{"formula": "RaNbO3", "sg": "Amm2", "xc": "r2SCAN+rVV10", "calculated Eg [eV]": 0.00}
{"formula": "WNaO2N", "sg": "P212121", "xc": "HSE06+D3", "calculated Eg [eV]": 1.93}
{"formula": "Ca3MnN3", "sg": "P63/m", "xc": "HSE06", "calculated Eg [eV]": 1.33}
{"formula": "Li2Cs3GeAs3", "sg": "C2/m", "xc": "QSGW", "calculated Eg [eV]": 2.15}
{"formula": "hexagonal TcBaO3", "xc": "HSE06", "calculated Eg [eV]": 2.90}
{"formula": "ZnSe", "sg": "Pbam", "xc": "HSE06", "calculated Eg [eV]": 2.53, "observed": "ZnSe (zincblende, F-43m): band gap = 2.67 eV"}
{"formula": "Zr2O2SeS", "sg": "P4/nmm", "xc": "HSE06", "calculated Eg [eV]": 1.35}
{"formula": "Cd2YKS4", "sg": "R3m", "xc": "HSE06", "calculated Eg [eV]": 2.97}